DFT results

| formula | system | theory | formation energy with the Fermi level at midgap [eV] |
|---|---|---|---|
| wurtzite BeSe | point defect O_Se, at the defect's most favorable μ limit | r2SCAN with HSE06 band edges | 2.15 |